methyl-functionalized amorphous SiO2 (model of SiOCH) with 2.8 Si-CH3/nm² and 1.4 OH/nm², bis(ethylcyclopentadienyl)ruthenium adsorbed on a full inhibitor layer of butyl(dimethylamino)dimethylsilane (bound by SiMe2(nBu)(NMe2) + H* → SiC6H15* + C2H7N; 0.7 per nm²), 1.45 nm² surface unit cell | optB88-vdW//r2SCAN+rVV10 (remark: not checked against measurements; one patch of a glass that a learned potential made; the slab may have a lower form) | non-dissociative adsorption energy (negative if bound) -0.90 eV
clean Ru(0001), tricarbonyl(2,3-dimethylbutadiene)ruthenium adsorbed on a full inhibitor layer of acetic acid (bound by AcOH → C2H3O2* + ½ H2; 7.6 per nm²), 1.57 nm² surface unit cell | rev-vdW-DF2//r2SCAN+rVV10 (remark: not checked against measurements) | non-dissociative adsorption energy (negative if bound) -0.36 eV
amorphous Si3N4, surface groups: 4.3 NH2/nm² + 4.3 NH/nm², (benzene)(1,3-cyclohexadiene)ruthenium adsorbed on a full inhibitor layer of acetic acid (bound by AcOH + NH2* → C2H3O2* + NH3; 4.3 per nm²), less one molecule per cell,, 1.16 nm² surface unit cell | optB88-vdW//r2SCAN+rVV10 (remark: not checked against measurements; one patch of a glass that a learned potential made; the slab has a lower form) | non-dissociative adsorption energy (negative if bound) -1.04 eV